We ran DFT (r2SCAN) on the (011) surface of Zr2Al3 [Fdd2] and found that its surface energy σ is 2.00 J/m².